Simulation summary

Task: estimate the HSE06 result for Ca11GaP9 [Iba2].
Answer: calculated energy band gap 2.16 eV

Task: estimate the r²SCAN+U result for CrSnTaO6 (chromium tin tantalum oxide) [P-31c, #163].
Answer: calculated energy band gap 2.75 eV

Task: estimate the HSE06 result for VS2H [P21/m, #11].
Answer: calculated energy band gap 1.65 eV

Q: What does r²SCAN+rVV10 give for Tl3Ho3PaS8 (thallium holmium protactinium sulfide) [R-3m, #166] (remark: 4f levels left out)?
A: The calculated energy band gap is 0.63 eV.

Task: estimate the HSE06 result for BaPd4In2Sn intermetallic [R-3m, #166].
Answer: calculated energy band gap 0.00 eV

Task: estimate the HSE06 result for Pd2S3 (palladium sulfide) [Cmcm, #63].
Answer: calculated energy band gap 1.11 eV

Q: What does r²SCAN give for ZrTi4Ru intermetallic [C2/m, #12]?
A: The calculated energy band gap is 0.00 eV.

Q: What does HSE06 give for Na2Ca3PbO6 [C2/m]?
A: The calculated energy band gap is 3.13 eV.

Q: What does r²SCAN+U+rVV10 give for KCu2TcBr8 [P-1]?
A: The calculated energy band gap is 0.29 eV.

Task: estimate the HSE06 result for SrVO6P [P21/c, #14].
Answer: calculated energy band gap 4.08 eV

Task: estimate the r²SCAN result for Ca2SnGe (calcium tin germanide) [P21/m, #11].
Answer: calculated energy band gap 0.00 eV

Task: estimate the HSE06 result for Ti3NbO8 (titanium niobium oxide) [P2/m, #10].
Answer: calculated energy band gap 0.00 eV